{"formula": "IrRh2Al3", "sg": "P4/mmm, no. 123", "xc": "PBEsol", "bulk modulus [GPa]": 224}